Calculated properties

r2SCAN+SOC gives CsCl-type TlI (Pm-3m) (remark: doubtful: it includes the strain energy of another functional's geometry) an energy per atom referenced to the Cmcm structure of 20.63 meV/atom.

r2SCAN+rVV10 gives cubic SrHfO3 (Pm-3m) (remark: doubtful: it includes the strain energy of another functional's geometry) an energy per atom referenced to the Cmcm structure of 29.47 meV/atom.

rev-vdW-DF2 predicts that the lead sulfide PbS (P6₃mc, no. 186) has an energy per atom referenced to the Cmcm structure of 28.21 meV/atom.

PBE+D3 gives Ag2S (P21/m) (remark: doubtful: it relaxed to a cell whose proportions differ from the given one's by over 8%) an energy per atom referenced to the Cmcm structure of 0.51 meV/atom.

SCAN predicts that the indium iodide InI (F4̄3m, no. 216) has an energy per atom referenced to the Cmcm structure of 199.1 meV/atom.